HSE06 run on CaHgBr2(11-20) slab (R-3m, rhombohedral), slab thickness = 18.7 Å (remark: doubtful: it includes the strain energy of another functional's geometry) finished: surface energy γ = 0.3 J/m2
HSE06 run on In4NPAs2 (Pmm2, orthorhombic) (remark: doubtful: it includes the strain energy of another functional's geometry) finished: formation energy per atom = -0.1 eV per atom
r2SCAN run on Sc2GaAlN4 (Pm, monoclinic), Cd_Ga, 1 in every 4 substituted finished: substitution energy = 3.4 eV
HSE06 run on Rb2CdZn2O4(110) slab (C2/m, monoclinic), slab thickness = 9.8 Å (remark: doubtful: the cells may differ in a second way, such as a distortion that only some of them made, so their differences needn't come from the stated change) finished: average nearest-neighbor distance ⟨dNN⟩ = 2.122 angstrom
optB86b-vdW run on K3NaP2O6F2 (P-3m1, trigonal), neutral Li_i, 28-atom supercell, referenced to the pure elements (remark: doubtful: it includes the strain energy of another functional's geometry) finished: defect formation energy = 1.8 eV
r2SCAN run on Ba5Zn4Ga (P4/mmm, tetragonal) finished: average volume per atom = 34 A^3/atom
r2SCAN run on ScMnGe(100) slab (P4/nmm, tetragonal), slab thickness = 9.5 Å (remark: doubtful: it includes the strain energy of another functional's geometry) finished: surface energy γ = 1.7 J/m2
r2SCAN+rVV10 run on AlN finished: calculated maximum gap around the Fermi energy = 4.866 eV, calculated E_gap (HOMO-LUMO) = 4.866 eV [measured: band gap = 6.3 eV (hexagonal)]
r2SCAN+D4 run on Cd2HgZn2Se5 (R3m), (11-20) surface, 4.2 Å film finished: calculated minimum vertical band gap = 2.196 eV
HSE06 run on Co3Ni(11-20) slab (R-3m, rhombohedral), slab thickness = 4.9 Å finished: calculated E_gap = 0.0 eV
HSE06 run on Mg2ZrTiN4 (P2/m, monoclinic), Nb_Zr, 1 in every 4 substituted finished: calculated maximum gap around the Fermi energy = 1.304 eV, calculated E_gap (HOMO-LUMO) = 0.000 eV
PBEsol run on RbZnP (P-6m2) finished: formation energy per atom = -0.4 eV per atom
PBEsol run on CsCaMnCl6 (C2, monoclinic) (remark: without LO-TO splitting) finished: highest phonon wavenumber at q = 0 (without LO–TO splitting) = 341 1/cm
r2SCAN+rVV10 run on Sc2Mn2CSi2 (I4/mmm, tetragonal), Nb_Sc, 1 in every 10 substituted (remark: doubtful: it includes the strain energy of another functional's geometry) finished: substitution energy = 0.3 eV
HSE06 run on Ir2BiSbSe2 (P2_1, monoclinic) finished: average volume per atom = 20 A^3/atom
PBEsol run on Ni2Cu(010) slab (C2/c, monoclinic), slab thickness = 8.6 Å finished: surface energy γ = 2.2 J/m2
HSE06 run on 2H-YCuO2, Zn_Cu, 1 in every 8 substituted finished: substitution energy = 1.3 eV
PBEsol run on MoCo2, (001) film, about 8 Å thick ({0001} on the underlying hexagonal axes), with Al for the outermost Co finished: work function Φ = 4.6 eV
MS-B86bl run on ScAgCuAl (F-43m), neutral Al vacancy, 32-atom cell finished: density of states within about 0.4 eV of the Fermi energy = 0.416 states/eV per atom
r2SCAN run on SrCoGe2(11-20) slab (R-3m, rhombohedral), slab thickness = 8.0 Å (remark: doubtful) finished: surface energy γ = 0.9 J/m2
PBEsol run on Pt3Cu7 (C2/m), (010) surface, 7.5 Å film finished: work function Φ = 5.1 eV
HSEsol run on YTlSeTe (P-6m2), (11-20) surface, 8.4 Å film finished: ionization potential (IP) = 5.0 eV
HSE06 run on Tl5Te2Br (I4/mcm), Cl substituting for Br, 1 in 4 finished: calculated maximum gap around the Fermi energy = 0.516 eV, calculated E_gap (HOMO-LUMO) = 0.516 eV
r2SCAN run on Ti4AgIn3 (I4/mmm, tetragonal), neutral V_Ag, 32 atoms per supercell finished: avg. 1NN radial relaxation around the defect (+ outward, − inward) = -0.012 angstrom, maximum displacement of a host atom from its unrelaxed position = 0.035 angstrom
HSE06 run on Hf3Ti2Se10, In_Hf (site 2 of 2) in a sheet, 1 in every 6 substituted finished: work function Φ = 6.1 eV
LDA run on Ti(10-11) slab (P6/mmm, hexagonal), slab thickness = 6.8 Å finished: density of states within about 0.2 eV of the Fermi energy = 1.884 states/eV per atom
rVV10 run on Mo4SSe2Te5 (P3m1, trigonal), neutral V_Mo (site 1 of 4), 36 atoms per supercell finished: calculated E_gap (HOMO-LUMO) = 0.000 eV
LDA run on Cd2ZnTe3 (Pm, monoclinic), neutral V_Zn (site 1 of 2), 24-atom supercell, referenced to the pure elements (remark: doubtful: it includes the strain energy of another functional's geometry) finished: defect formation energy = 2.4 eV
r2SCAN run on CrTa2NbC4 (R3m, rhombohedral), Zr_Nb, 1 in every 4 substituted finished: substitution energy = -0.8 eV
optB88-vdW run on NaAu3TiTe4 (P-43m, cubic), neutral V_Ti, 36 atoms per supercell (remark: doubtful) finished: net μ_spin per cell = 0.001 Bohr magnetons
r2SCAN run on NbNi2 (Fd-3m, cubic), Hf_Nb, 1 in every 8 substituted finished: density of states within about 0.4 eV of the Fermi energy = 0.966 states/eV per atom, spin polarisation near the Fermi level = 6.82 %, maximum site-projected spin moment = 0.604 Bohr magnetons
PBEsol run on Pt3In (P63/mmc), (0001) surface, 4.6 Å film finished: calculated E_gap = 0.0 eV [measured: bulk Pt3In (Cu3Au type, Pm-3m): band gap = 0 eV (a metal, no gap)]